DFT results

Compound  Symmetry  Theory  Volumetric mass density [g/cm³]  Mean nearest-neighbour (NN) spacing [Å]  Length of lattice vector a [Å]  c lattice constant [Å]  Mean Se-site bond distance (CN = 4) [Å]
CdHg3Zn4Se8  P3m1  r²SCAN  6.436  2.524  4.167  27.58  2.567